First-principles data

| formula | space group | system | method | offset ΔQ of the potential energy curve minima for charge states 0 and -1 [amu^½ Å] | ΔR_max between charge states 0 and -1 [Å] |
|---|---|---|---|---|---|
| monoclinic hafnium(IV) oxide | P2₁/c | interstitial F atom (Fᵢ), spin magnetic moments of 1 and 0 μB in charge states 0 and -1, respectively, metastable in charge state 0 | HSE06 | 3.45 | 0.26 |